Computed values

## CuSO4 [#15], at 600 K
r²SCAN results
median speed (heat carriers along the best direction): 2.6 km/s
median lifetime (heat carriers along the best direction): 4.4 ps

## Mg3PtO2(BO3)2 [#12], at 600 K
r²SCAN results
median speed (heat carriers along the best direction): 3.1 km/s
median lifetime (heat carriers along the best direction): 5.6 ps

## Ti(PO4)F [#15], at 600 K
r²SCAN results
median speed (heat carriers along the worst direction): 1.9 km/s
median lifetime (heat carriers along the worst direction): 1.5 ps

## MnGeS3 [#14], at 300 K
r²SCAN+rVV10 results
median speed (heat carriers along the best direction): 2.3 km/s
median lifetime (heat carriers along the best direction): 9.6 ps

## GeAsP [#4], at 300 K
r²SCAN+rVV10 results
median speed (heat carriers along the worst direction): 1.5 km/s
median lifetime (heat carriers along the worst direction): 82 ps

## GeSiAsP [#156], at 300 K
r²SCAN+rVV10 results
median speed (heat carriers along the best direction): 2.5 km/s
median lifetime (heat carriers along the best direction): 68 ps

## Rb2PtTe2 [#71], at 300 K
r²SCAN+rVV10 results
median speed (heat carriers along the worst direction): 1.0 km/s
median lifetime (heat carriers along the worst direction): 13 ps

## InSiS3 [P-31m], at 300 K
r²SCAN+rVV10 results
median speed (heat carriers along the best direction): 2.9 km/s
median lifetime (heat carriers along the best direction): 23 ps

## post-perovskite CaPtO3, at 600 K
r²SCAN results
median speed (heat carriers along the worst direction): 2.2 km/s
median lifetime (heat carriers along the worst direction): 13 ps

## Nb2C [Pnma], at 600 K
r²SCAN results
median speed (heat carriers along the worst direction): 2.1 km/s
median lifetime (heat carriers along the worst direction): 25 ps

## BaGaAlSe4 [#125], at 600 K
r²SCAN+rVV10 results
median speed (heat carriers along the best direction): 1.6 km/s
median lifetime (heat carriers along the best direction): 4.6 ps

## BaAgAuGeS4 [#5], at 300 K
r²SCAN+rVV10 results
median speed (heat carriers along the worst direction): 0.93 km/s
median lifetime (heat carriers along the worst direction): 10 ps